Computed values

Compound & Space group & System & Theory & Remark & Result \\
\hline
ordered Cu$_{2}$Zn$_{0.5}$Cd$_{0.5}$SiS$_{2}$Se$_{2}$ & No. 1 & - & LDA & - & calculated smallest valence-to-conduction band gap at the same k-point 0.861 eV \\
Co$_{4}$Cu$_{5}$ & No. 139 & - & MACE-MPA-0 (machine-learned potential) & - & volume 11.5 A^3/atom \\
CdCrF$_{6}$ & No. 148 & - & r2SCAN-L & - & net magnetic moment μ 0.25 μ_B/atom \\
SO$_{3}$ (sulphur trioxide) & No. 14 & - & mBEEF & - & absorption edge at α = 10 μm⁻¹ 7.126 eV; reflectivity R(λ = 589 nm) 6.580 %; optical constant n at 589 nm 1.690; absorption index k at 589 nm 0.000; optical constant n at 193 nm 2.013; absorption index k at 193 nm 0.001 \\
ScTiPd$_{6}$ & No. 123 & ε$_{biax}$ = +1% in the (001) plane & PBEsol & doubtful & near-Fermi-level density of states (DOS, window half-width ≈ 0.2 eV) 0.517 states/eV per atom \\
Fe$_{7}$Pd$_{9}$ & No. 139 & ε$_{biax}$ = +1% in the (110) plane & PBEsol & not the ground state & unit cell dimension a 7.733 Å; cell length c 7.262 Å; density ρ 10.32 g/cm³; ⟨d$_{NN}$⟩ 2.605 Å; minimum first-shell distance around Pd 2.587 Å; maximum first-shell bond length around palladium 2.797 Å \\
Fe$_{4}$N$_{3}$ & No. 139 & spins antiparallel between neighbouring (110) planes & PBEsol & - & near-Fermi-level density of states (DOS, window half-width ≈ 0.4 eV) 1.143 states/eV per atom; spin polarization near the Fermi level -15.10 %; maximum local spin moment 2.004 Bohr magnetons; energy relative to the ferromagnetically initialized state 32.09 meV per Fe atom \\
Mg2PbSnTe4 & P2/m & - & HSE06 & - & calculated band gap E$_{g}$ 0.23 eV \\